Computed values

r2SCAN+rVV10 gives SiMeCl3 adsorbed on bare Si(100), with buckled dimers (p(2×2)) (coverage 0.85 per nm², reacted: split into SiCH3Cl2 (on Si) and Cl (on Si), 1 Si-Cl bond opened) (remark: this method missed its lab check; other products may be lower) an energy change on reactive adsorption of the gas-phase molecule (negative if exothermic) of -2.49 eV.
HSE06-D3//r2SCAN+rVV10 predicts that NF3 adsorbed on dried amorphous SiO2, with strained, exposed Si and 1.4 free OH per nm² (coverage 0.69 per nm², reacted: split into NOF (with O from the surface, unbound) and 2 × F (on Si), 2 F-N bonds opened) (remark: the same calculation in r2SCAN+rVV10 missed its lab check; one small patch, and a learned potential made the glass; the surface is metastable, as it has a lower form; other products may be lower) has an energy change on reactive adsorption of the gas-phase molecule (negative if exothermic) of -5.16 eV.
rev-vdW-DF2//r2SCAN+rVV10 gives Hf(NMe2)4 adsorbed on aminated monoclinic HfO2(001), with 3.8 bridging NH2 and 3.8 bridging OH per nm² (coverage 0.95 per nm², reacted: HfC8H25N4 (with H from the surface, on N and O)) (remark: not checked against measurements; the surface is metastable, as it has a lower form; other products may be lower) an energy change on reactive adsorption of the gas-phase molecule (negative if exothermic) of -1.56 eV.